Calculated properties

| compound | symmetry | case | method | remark | specific surface energy [J/m^2] | lab value |
|---|---|---|---|---|---|---|
| Mg4ZnO5 | Immm | (001) surface, 7.4 Å film | LDA | - | 2.56 | - |
| orthorhombic HfTiSi2 | Pmn2_1 | (100) slab, film thickness 5.5 Å | PBEsol | - | 2.13 | - |
| HfWO4 | Cmmm | (010) surface, 14.0 Å film | PBE | - | 0.73 | - |
| monoclinic GaAl2 | C2/c | (001) slab, film thickness 4.6 Å | LDA | doubtful: it includes the strain energy of another functional's geometry | 0.85 | - |
| orthorhombic W2SiGe3 | Amm2 | (010) slab, film thickness 4.7 Å | PBE | - | 1.63 | - |
| L11 NiCu | - | (11-20) slab, film thickness 7.5 Å | PBE | - | 1.99 | - |
| tetragonal CoAgCu | I4mm | (110) slab, film thickness 3.7 Å | LDA | - | 1.70 | - |
| cubic PdAu | Pm-3m | (110) slab, film thickness 6.8 Å | rev-vdW-DF2 | doubtful: it includes the strain energy of another functional's geometry | 1.49 | - |
| tetragonal HfTi2N3 | I4/mmm | (110) slab, film thickness 6.5 Å | WC | doubtful: it includes the strain energy of another functional's geometry | 1.60 | - |
| zinc-blende BP | F-43m | (110) surface, 16.1 Å film | PBEsol | doubtful: it includes the strain energy of another functional's geometry | 2.18 | - |
| rhombohedral MgZnO2 | R-3m | (11-20) slab, film thickness 7.5 Å | PBE+D3 | doubtful: it includes the strain energy of another functional's geometry | 2.30 | - |
| orthorhombic Al3P2As | Imm2 | (010) slab, film thickness 17.6 Å | PBE | doubtful: it includes the strain energy of another functional's geometry | 0.93 | - |
| C49 zirconium disilicide | - | (001) slab, film thickness 9.2 Å | SevenNet-0 (machine-learned potential) | - | 1.69 | - |
| hexagonal NbReSi | P-62m | (10-10) slab, film thickness 11.9 Å | PBE | - | 2.56 | - |
| NaCl-type cadmium sulphide | - | (001) slab, film thickness 13.6 Å | PET-OMat-S+D3(BJ) (machine-learned potential) | - | 0.57 | - |
| Ga2CO | R3m | (11-20) surface, 9.9 Å film | r2SCAN | doubtful: the cells may differ in a second way, such as a distortion that only some of them made, so their differences needn't come from the stated change | 1.21 | - |
| rhombohedral LAO | R-3c | (11-20) slab, film thickness 5.4 Å | SevenNet-0 (machine-learned potential) | - | 1.07 | - |
| Ti2AgCu | P4mm | (110) surface, 8.9 Å film | PBE | doubtful: it includes the strain energy of another functional's geometry | 1.66 | - |
| hexagonal silicon carbide | P6_3/mmc | (11-20) slab, film thickness 5.7 Å | PBE | doubtful: it includes the strain energy of another functional's geometry | 1.38 | SiC (hexagonal, P63mc): mean surface energy 3 J/m² |
| orthorhombic NiFe | Pmma | (001) slab, film thickness 17.2 Å | vdW-DF2 | doubtful: it includes the strain energy of another functional's geometry | 1.77 | - |
| rhombohedral CuGaPCl | R3m | (11-20) slab, film thickness 7.7 Å | RPBE | doubtful: it includes the strain energy of another functional's geometry | 0.27 | - |
| theta-aluminum oxide | - | (100) slab, film thickness 11.6 Å | MACE-MPA-0 (machine-learned potential) | - | 0.63 | Al2O3 (phase not stated): mean surface energy 0.905 J/m² (face) |
| PdCoO2 delafossite | - | (11-20) slab, film thickness 4.3 Å | PBEsol | doubtful: it includes the strain energy of another functional's geometry | 1.78 | - |
| monoclinic NbMo5 | P2/m | (100) slab, film thickness 5.5 Å | PBE | - | 3.10 | - |
| monoclinic Pb5S4Se | C2/m | (100) slab, film thickness 6.2 Å | PBE | - | 0.41 | - |
| monoclinic BaSnS2 | P2_1/c | (010) slab, film thickness 6.2 Å | PBE | - | 0.18 | - |
| InAlSbBi | R3m | (11-20) surface, 9.2 Å film | WC | doubtful: it includes the strain energy of another functional's geometry | 0.44 | - |
| orthorhombic nickel monosilicide | Pnma | (001) slab, film thickness 11.0 Å | PBE | doubtful: it includes the strain energy of another functional's geometry | 1.94 | - |
| B27 titanium monosilicide | - | (001) slab, film thickness 7.5 Å | PBE | - | 2.43 | - |
| NbSiAs | P4/nmm | (100) surface, 8.8 Å film | LDA | doubtful: it includes the strain energy of another functional's geometry | 2.18 | - |
| MnP-type PdGe | Pnma | (001) surface, 6.3 Å film | r2SCAN | doubtful: it includes the strain energy of another functional's geometry | 1.28 | - |
| tetragonal ZrTiCu2 | P4/mmm | (110) slab, film thickness 4.4 Å | MACE-MPA-0 (machine-learned potential) | - | 1.51 | - |